First-principles data

rSCAN run on Ge2STe [Cm], (010) surface, 4.0 Å film finished: valence band maximum below the vacuum level = 5.27 eV
DFT-LDA run on Sr4MgZnN4 [Cmmm, No. 65], (100) surface, 8.1 Å slab finished: valence band maximum below the vacuum level = 2.77 eV
GGA-PBE run on rock salt AgCl, (110) surface, 11.9 Å slab finished: valence band maximum below the vacuum level = 5.74 eV [measured: AgCl (Fm-3m): ionisation energy = 6 eV (photoemission threshold)]
r2SCAN+rVV10 run on WMoSe3Te [Pmn21, No. 31], two-dimensional (2D) nanosheet, 2 monolayers (remark: doubtful) finished: valence band maximum below the vacuum level = 5.51 eV
r2SCAN+D3(BJ)-ATM run on In4AlP3Sb2 [Cm, No. 8], (010) surface, 8.5 Å slab finished: valence band maximum below the vacuum level = 5.24 eV
PBE+D3(BJ) run on wurtzite GaN, (10-10) surface, 5.6 Å slab finished: valence band maximum below the vacuum level = 5.71 eV [measured: GaN (P63mc): ionisation energy = 7.5 eV (p-type; sum of electron affinity and band gap)]
HSE06@PBE run on PbO, two-dimensional (2D) nanosheet finished: valence band maximum below the vacuum level = 5.38 eV
PBE+D3(BJ) run on Al5AsSb4 [R3m, No. 160], (11-20) surface, 4.3 Å slab finished: valence band maximum below the vacuum level = 5.04 eV
revPBE run on Al2NP [R3m], (11-20) surface, 7.0 Å film finished: valence band maximum below the vacuum level = 5.22 eV
DFT-LDA run on Pb3STe2 [I4/mmm, No. 139], (100) surface, 8.9 Å slab finished: valence band maximum below the vacuum level = 4.77 eV
r2SCAN+D3(BJ) run on ZrSSe [P3m1], sheet, 1 layer (remark: doubtful) finished: valence band maximum below the vacuum level = 6.17 eV
PBE+D3(BJ) run on WMoS4 [C2/m, No. 12], two-dimensional (2D) nanosheet, 3 monolayers finished: valence band maximum below the vacuum level = 5.22 eV